bare (100)-oriented copper surface, C atom (bonded to 3 H and Si; one of 3 alike) of intact adsorbed SiMe3(NMe2), surface coverage 0.99 nm⁻² | r2SCAN ΔSCF on r2SCAN+rVV10 geometries (remark: not checked against measurements) | initial-state C 1s CLS (ref.: C bonded to 3 H and Si in gas-phase DMATMS, work function Φ of the adsorbate-free surface added): 1.33 eV
bare TiN(100), C atom (bonded to 3 H and C) of intact adsorbed RuCpEt(CO)2, coverage 0.86 per nm² | r2SCAN ΔSCF on r2SCAN+rVV10 geometries (remark: not checked against measurements) | initial-state part of the C 1s shift (relative to C bonded to 3 H and C in gaseous RuCpEt(CO)2, after adding the adsorbate-free surface's work function): -0.25 eV
hydroxyl-terminated alpha-Al2O3(1-102) with 4.1 terminal and 4.1 bridging OH groups per square nanometer, C atom (in C3H9Si; bonded to 3 H and Si; one of 3 alike) of the adsorbed product of the step O-H* + SiMe3(NMe2) → O-SiMe3* + HNMe2, surface coverage 0.82 nm⁻² | r2SCAN ΔSCF on r2SCAN+rVV10 geometries (remark: not checked against measurements; the product may have lower forms) | initial-state component of the C 1s chemical shift with respect to C with one Si and 3 H neighbours in N,N-dimethyltrimethylsilylamine vapour: -0.20 eV